Crystal; Space group; System; Theory; Remark; Result
Hf2SnSe6; P-3m1; -; PBE; -; calculated E_g 0.33 eV
WTeO6; P4mm; -; PET-OMAD-S (machine-learned potential); without LO-TO splitting; highest optical phonon frequency at Γ 945 cm⁻¹
BaSrO2; R-3m; -; rigid-ion Morse (force field); -; lowest Γ-point phonon frequency excluding acoustic modes (imaginary reported as negative) 105.2 cm⁻¹
LaBiAl2O6; I-42m; uniaxial [001] strain of -1.5%; LAK; doubtful; direction-averaged hole mass m_h (harmonic mean) 1.615 m₀